Simulation summary

r2SCAN with semicore states predicts that an O atom (bonded to 1 In, 1 Ga and 1 Zn at 1.83 to 2.06 Å) in a-InGaZnO4 (low density, 4.75 g/cc) (defect-free, melt-quenched sample 7) (remark: such values missed their lab check; a learned potential made the glass; the sign means little, as η is near 1) has a ¹⁷O C_Q of 5.40 MHz.